First-principles data

Compound; Space group; System; Functional; Remark; E_surf [J/m^2]
Mg₂PbS₃(11-20) surface; P-3m1, trigonal; 3.8 Å thick; WC; doubtful: it includes the strain energy of another functional's geometry; 0.5